DFT results

| crystal | system | functional | shortest Zn-Zn distance within the cluster [Å] | shortest distance to a surface Co atom [Å] | net Bader charge on the cluster [e] | net Hirshfeld spin moment on the cluster [μB] | adhesion energy against the free cluster frozen in this shape (positive if bound) [eV] |
|---|---|---|---|---|---|---|---|
| cluster of 3 Zn atoms on Co(0001) | most favorable lying-down configuration | RPBE | 2.65 | 2.47 | 0.34 | 0.0 | 3.11 |